Within PET-OMat-S (machine-learned potential), TaTi3Rh4Cu16 [P-43m] is found to have a speed of sound (shear waves, polycrystal) of 2.544 km s⁻¹ and a Debye temperature from elastic constants of 362.6 K.
Ti2Co3Ir [Pmn2_1] was studied in MACE-MPA-0 (machine-learned potential) (remark: doubtful: it relaxed to a cell whose proportions differ from the given one's by over 8%), where its speed of sound (shear waves, polycrystal) equals 2.390 km s⁻¹ and its Debye temperature from elastic constants equals 343.7 K.
ordered Mg0.5Zn0.5In2SiN4 [Amm2] was studied in SevenNet-l3i5 (machine-learned potential), where its speed of sound (shear waves, polycrystal) equals 3.508 km s⁻¹ and its Debye temperature from elastic constants equals 493.1 K.
LaYNi2O5 [Pm] was studied in PBEsol, where its speed of sound (shear waves, polycrystal) equals 3.060 km s⁻¹ and its Debye temperature from elastic constants equals 445.5 K.
Within PET-OMAD-S (machine-learned potential), ordered CdSiAs0.5P1.5 [C2] is found to have a speed of sound (shear waves, polycrystal) of 2.926 km s⁻¹ and a Debye temperature from elastic constants of 349.3 K.
Within PBEsol, K2AgAuSeS [Cm] is found to have a speed of sound (shear waves, polycrystal) of 1.820 km s⁻¹ and a Debye temperature from elastic constants of 205.4 K.
Fe6AlGa2B6 [C2/m] was studied in MACE-MPA-0 (machine-learned potential), where its speed of sound (shear waves, polycrystal) equals 4.118 km s⁻¹ and its Debye temperature from elastic constants equals 657.0 K.
Within SevenNet-l3i5 (machine-learned potential), ordered Mg0.5Cd1.5Cu3Ga [P3m1] is found to have a speed of sound (shear waves, polycrystal) of 1.716 km s⁻¹ and a Debye temperature from elastic constants of 233.1 K.